Simulation summary

Boltzmann equation in PET-MAD, on a structure that the potential relaxed and DFT didn't predicts that Na2AgAuO4 in P2/m (temperature: 300) has a direction-averaged lattice thermal conductivity at 300 K from the phonon BTE with a machine-learning interatomic potential of 13.50 W/m·K, a κph at 300 K along the most thermally conductive direction, from the BTE using a machine learning potential (MLP) of 32.61 W/m·K, a lowest directional lattice thermal conductivity at 300 K from the Boltzmann transport equation with a machine-learning interatomic potential of 2.84 W/m·K, a κL anisotropy (max/min) at 300 K from the phonon BTE with an ML potential of 11.50, an average lattice thermal conductivity without isotope scattering at 300 K from the Boltzmann transport equation with a machine-learned interatomic potential of 13.55 W/m·K and a mean relative phonon linewidth at 300 K (BTE, machine-learning potential) of 2.57 %. Boltzmann equation in PET-MAD, on a structure that the potential relaxed and DFT didn't predicts that KGa2Al3SnP6 in P3m1 (temperature: 300) has a direction-averaged lattice thermal conductivity at 300 K from the phonon BTE with a machine-learning interatomic potential of 14.02 W/m·K, a κph at 300 K along the most thermally conductive direction, from the BTE using a machine learning potential (MLP) of 19.65 W/m·K, a lowest directional lattice thermal conductivity at 300 K from the Boltzmann transport equation with a machine-learning interatomic potential of 2.75 W/m·K, a κL anisotropy (max/min) at 300 K from the phonon BTE with an ML potential of 7.14, an average lattice thermal conductivity without isotope scattering at 300 K from the Boltzmann transport equation with a machine-learned interatomic potential of 14.72 W/m·K and a mean relative phonon linewidth at 300 K (BTE, machine-learning potential) of 0.53 %. Boltzmann equation in PET-OMat, on a structure that the potential relaxed and DFT didn't gives Ba3Sr2Co2N4 in P21/c (temperature: 300) a direction-averaged lattice thermal conductivity at 300 K from the phonon BTE with a machine-learning interatomic potential of 1.07 W/m·K, a κph at 300 K along the most thermally conductive direction, from the BTE using a machine learning potential (MLP) of 1.16 W/m·K, a lowest directional lattice thermal conductivity at 300 K from the Boltzmann transport equation with a machine-learning interatomic potential of 1.02 W/m·K, a κL anisotropy (max/min) at 300 K from the phonon BTE with an ML potential of 1.14, an average lattice thermal conductivity without isotope scattering at 300 K from the Boltzmann transport equation with a machine-learned interatomic potential of 1.07 W/m·K and a mean relative phonon linewidth at 300 K (BTE, machine-learning potential) of 4.44 %. Boltzmann equation in PET-MAD, on a structure that the potential relaxed and DFT didn't gives CdAs in Pbca (temperature: 300) a direction-averaged lattice thermal conductivity at 300 K from the phonon BTE with a machine-learning interatomic potential of 1.42 W/m·K, a κph at 300 K along the most thermally conductive direction, from the BTE using a machine learning potential (MLP) of 1.59 W/m·K, a lowest directional lattice thermal conductivity at 300 K from the Boltzmann transport equation with a machine-learning interatomic potential of 1.27 W/m·K, a κL anisotropy (max/min) at 300 K from the phonon BTE with an ML potential of 1.25, an average lattice thermal conductivity without isotope scattering at 300 K from the Boltzmann transport equation with a machine-learned interatomic potential of 1.42 W/m·K and a mean relative phonon linewidth at 300 K (BTE, machine-learning potential) of 3.61 %. Boltzmann equation in PET-MAD, on a structure that the potential relaxed and DFT didn't predicts that AgCuIn2Te4 in I-4 (temperature: 300) has a direction-averaged lattice thermal conductivity at 300 K from the phonon BTE with a machine-learning interatomic potential of 3.22 W/m·K, a κph at 300 K along the most thermally conductive direction, from the BTE using a machine learning potential (MLP) of 3.25 W/m·K, a lowest directional lattice thermal conductivity at 300 K from the Boltzmann transport equation with a machine-learning interatomic potential of 3.16 W/m·K, a κL anisotropy (max/min) at 300 K from the phonon BTE with an ML potential of 1.03, an average lattice thermal conductivity without isotope scattering at 300 K from the Boltzmann transport equation with a machine-learned interatomic potential of 3.24 W/m·K and a mean relative phonon linewidth at 300 K (BTE, machine-learning potential) of 2.19 %. Boltzmann equation in PET-MAD, on a structure that the potential relaxed and DFT didn't predicts that SrThAsP in P21/c (temperature: 300, grain: 50) has a direction-averaged lattice thermal conductivity at 300 K from the phonon BTE with a machine-learning interatomic potential of 4.49 W/m·K, a κph at 300 K along the most thermally conductive direction, from the BTE using a machine learning potential (MLP) of 4.85 W/m·K, a lowest directional lattice thermal conductivity at 300 K from the Boltzmann transport equation with a machine-learning interatomic potential of 3.97 W/m·K, a κL anisotropy (max/min) at 300 K from the phonon BTE with an ML potential of 1.22, an average lattice thermal conductivity without isotope scattering at 300 K from the Boltzmann transport equation with a machine-learned interatomic potential of 4.51 W/m·K and a mean relative phonon linewidth at 300 K (BTE, machine-learning potential) of 1.26 %. Boltzmann equation in PET-MAD, on a structure that the potential relaxed and DFT didn't gives Nb2RuRhGeAs in R3m (temperature: 300, grain: 20) a direction-averaged lattice thermal conductivity at 300 K from the phonon BTE with a machine-learning interatomic potential of 27.56 W/m·K, a κph at 300 K along the most thermally conductive direction, from the BTE using a machine learning potential (MLP) of 28.71 W/m·K, a lowest directional lattice thermal conductivity at 300 K from the Boltzmann transport equation with a machine-learning interatomic potential of 25.26 W/m·K, a κL anisotropy (max/min) at 300 K from the phonon BTE with an ML potential of 1.14, an average lattice thermal conductivity without isotope scattering at 300 K from the Boltzmann transport equation with a machine-learned interatomic potential of 29.00 W/m·K and a mean relative phonon linewidth at 300 K (BTE, machine-learning potential) of 0.26 %. Boltzmann equation in PET-MAD, on a structure that the potential relaxed and DFT didn't predicts that zinc diarsenide in I4122 (temperature: 300) has a direction-averaged lattice thermal conductivity at 300 K from the phonon BTE with a machine-learning interatomic potential of 4.10 W/m·K, a κph at 300 K along the most thermally conductive direction, from the BTE using a machine learning potential (MLP) of 5.64 W/m·K, a lowest directional lattice thermal conductivity at 300 K from the Boltzmann transport equation with a machine-learning interatomic potential of 3.33 W/m·K, a κL anisotropy (max/min) at 300 K from the phonon BTE with an ML potential of 1.69, an average lattice thermal conductivity without isotope scattering at 300 K from the Boltzmann transport equation with a machine-learned interatomic potential of 4.14 W/m·K and a mean relative phonon linewidth at 300 K (BTE, machine-learning potential) of 2.10 %. Boltzmann equation in PET-OMat, on a structure that the potential relaxed and DFT didn't predicts that AgMnO2 in C2/m (temperature: 300, grain: 50) has a direction-averaged lattice thermal conductivity at 300 K from the phonon BTE with a machine-learning interatomic potential of 20.96 W/m·K, a κph at 300 K along the most thermally conductive direction, from the BTE using a machine learning potential (MLP) of 29.01 W/m·K, a lowest directional lattice thermal conductivity at 300 K from the Boltzmann transport equation with a machine-learning interatomic potential of 9.00 W/m·K, a κL anisotropy (max/min) at 300 K from the phonon BTE with an ML potential of 3.22, an average lattice thermal conductivity without isotope scattering at 300 K from the Boltzmann transport equation with a machine-learned interatomic potential of 21.16 W/m·K and a mean relative phonon linewidth at 300 K (BTE, machine-learning potential) of 2.42 %. Boltzmann equation in PET-MAD, on a structure that the potential relaxed and DFT didn't gives spinel zinc cobaltite (temperature: 300) a direction-averaged lattice thermal conductivity at 300 K from the phonon BTE with a machine-learning interatomic potential of 54.65 W/m·K, a κph at 300 K along the most thermally conductive direction, from the BTE using a machine learning potential (MLP) of 54.65 W/m·K, a lowest directional lattice thermal conductivity at 300 K from the Boltzmann transport equation with a machine-learning interatomic potential of 54.65 W/m·K, a κL anisotropy (max/min) at 300 K from the phonon BTE with an ML potential of 1.00, an average lattice thermal conductivity without isotope scattering at 300 K from the Boltzmann transport equation with a machine-learned interatomic potential of 57.29 W/m·K and a mean relative phonon linewidth at 300 K (BTE, machine-learning potential) of 0.34 %. Boltzmann equation in PET-MAD, on a structure that the potential relaxed and DFT didn't gives MgZnSe2 in P-4m2 (temperature: 300) a direction-averaged lattice thermal conductivity at 300 K from the phonon BTE with a machine-learning interatomic potential of 17.23 W/m·K, a κph at 300 K along the most thermally conductive direction, from the BTE using a machine learning potential (MLP) of 17.95 W/m·K, a lowest directional lattice thermal conductivity at 300 K from the Boltzmann transport equation with a machine-learning interatomic potential of 15.79 W/m·K, a κL anisotropy (max/min) at 300 K from the phonon BTE with an ML potential of 1.14, an average lattice thermal conductivity without isotope scattering at 300 K from the Boltzmann transport equation with a machine-learned interatomic potential of 18.51 W/m·K and a mean relative phonon linewidth at 300 K (BTE, machine-learning potential) of 0.66 %. Boltzmann equation in PET-MAD, on a structure that the potential relaxed and DFT didn't predicts that HgInSbTe in R3m (temperature: 300) has a direction-averaged lattice thermal conductivity at 300 K from the phonon BTE with a machine-learning interatomic potential of 1.80 W/m·K, a κph at 300 K along the most thermally conductive direction, from the BTE using a machine learning potential (MLP) of 1.91 W/m·K, a lowest directional lattice thermal conductivity at 300 K from the Boltzmann transport equation with a machine-learning interatomic potential of 1.58 W/m·K, a κL anisotropy (max/min) at 300 K from the phonon BTE with an ML potential of 1.21, an average lattice thermal conductivity without isotope scattering at 300 K from the Boltzmann transport equation with a machine-learned interatomic potential of 1.81 W/m·K and a mean relative phonon linewidth at 300 K (BTE, machine-learning potential) of 4.05 %.